DFT results

Task: estimate the HSE06 result for Hf5Sn2Te2S10 [C2/m].
Answer: calculated E_g (direct) 0.97 eV

Q: What does r²SCAN+U give for Cs4NiO2Br3 [#11]?
A: The calculated density is 3.87 g/cm3 and the energy above the convex hull of competing phases is 36 meV/atom.

Task: estimate the PBE result for TiVC2 [R-3m].
Answer: magnetization M 0.0 Bohr magnetons per atom

Q: What does HSE06 give for RbTl4Br5 [#123]?
A: The calculated E_g (direct) is 2.74 eV and the calculated SOC-corrected band gap is 2.07 eV.

Task: estimate the r2SCAN result for LiZnSi [#187].
Answer: calculated density 3.65 g/cm3, energy above the convex hull of competing phases 16 meV/atom, cohesive energy 2.77 eV atom⁻¹ and DOS at E_F 0.15 per eV per atom

Q: What does PBE give for Ca2TaN3 [#12]?
A: The mean atomic volume is 13 Å^3/atom.

Q: What does r²SCAN0 give for hieratite (K2SiF6)?
A: The magnetization M is 0.0 Bohr magnetons per atom.

As measured, MnFeO3 (bixbyite, Ia-3) has a density of 4.945 g/cm³.
Q: What does r²SCAN+U give for MnFeO3 [#5]?
A: The calculated density is 5.18 g/cm3 and the energy above the convex hull of competing phases is 31 meV/atom.

Q: What does r²SCAN+U+rVV10 give for Mo2Cl9 [#1]?
A: The magnetization M is 0.0 Bohr magnetons per atom.

Task: estimate the r²SCAN+U result for Co8O3(PO4)4Cl [#1].
Answer: magnetization M 0.0 Bohr magnetons per atom

Task: estimate the r2SCAN result for Mg4VO5 [#139].
Answer: bulk elastic modulus 173 GPa

Task: estimate the r2SCAN result for Cd2Os2O7 [#227].
Answer: E_form -1.2 eV atom⁻¹